DFT results

crystal  symmetry  method  average DOS within approximately ±0.2 eV of the Fermi level [states/eV per atom]  Hill-averaged shear modulus GH [GPa]  Young's modulus (Voigt–Reuss–Hill average) [GPa]  Hill-averaged Poisson ratio  polycrystalline longitudinal sound velocity [km/s]  transverse acoustic velocity vT in polycrystalline form [km/s]
Ag7Al  Pmmm  DFT-PBEsol  0.271  31.16  85.91  0.379  4.022  1.777